Calculations on AlMe2Cl adsorbed on α-cristobalite SiO2(101) with 4.9 Si-H per nm² (coverage 0.61 per nm², intact) with RPBE-D3//r2SCAN+rVV10 (remark: not checked against measurements; counts from the monomer, though the vapour can be largely dimers) yield an electronic adsorption energy ΔE_ads, exothermic negative of -0.54 eV.